At the rev-vdW-DF2 level, CH₃ adsorbed on a (0001) ruthenium surface already carrying 2.5 acetylacetonate groups per square nanometer (1.59 nm² cell, acac: acetylacetonate) shows a smallest bond length between C of the adsorbate and Ru of the surface of 2.27 Å and a longest C–H bond in the adsorbed species of 1.13 Å.